Within DFT (PBE), NiCu (Pmma) (remark: doubtful: it includes the strain energy of another functional's geometry) is found to have an energy relative to the P-6m2 ordering of 28.58 meV/atom.
LiPb (Pmmn) was studied in r2SCAN meta-GGA (remark: doubtful), where its energy relative to the P-6m2 ordering equals 21.41 meV/atom.